Simulation summary

1. hexagonal Ba3SrNb2O9 (P63/mmc): r2SCAN calculated band gap 3.9 eV
2. hexagonal HfRuN2 (P-6m2): PBEsol calculated band gap 0.0 eV
3. TaNbP2 (Imm2), +1% biaxial strain in the (001) plane: PET-OMAD-S (machine-learned potential) frequency of the lowest Γ-point optical mode (negative values denote imaginary frequencies) 149.6 1/cm
4. MnVO2S2 (Pm), at 8 GPa: PBEsol unit cell dimension a 4.936 Å, lattice constant b 2.907 Å, lattice parameter c 4.969 Å, D_calc 4.704 g/cm³, mean nearest-neighbour distance 1.953 Å